Simulation summary

formula  symmetry  case  theory  E_sol(Ag_C) [eV]  C-site substitutional solution enthalpy of Ag at solute saturation [eV]  volume change per Ag atom substituting for C [Å³]
tetragonal Ti6CN2  No. 136  Ag as a dilute alloying solute  r²SCAN  4.31  4.44  13.2